First-principles data

Crystal; Case; Functional; Remark; Base-10 logarithm of the per-site net rate in s⁻¹ at 150 °C, assuming no competing reactions; Base-10 logarithm of the per-site net rate in s⁻¹ at 250 °C, assuming no competing reactions; Base-10 logarithm of the per-site net rate in s⁻¹ at 350 °C, assuming no competing reactions; Base-10 logarithm of the per-site net rate in s⁻¹ at 450 °C, assuming no competing reactions
methylated amorphous SiO₂ with 2.8 Si-CH₃/nm² and 1.4 OH/nm² (model of SiOCH); reaction O-H* + Ru(chd)(CO)3 → O-Ru(CO)3(chd·H)* (Ru(chd)(CO)3 = tricarbonyl(1,3-cyclohexadiene)ruthenium), 10 Pa gas pressure, 1.45 nm² cell; transition-state theory on HSE06-D3(BJ)//r2SCAN+rVV10; "r2SCAN+rVV10 missed its lab check on sticking probabilities; one patch of a glass that a learned potential made; the product can fall back, so it assumes a further step that takes 1 s; the slab may have a lower form"; -12.3; -12.9; -13.4; -13.7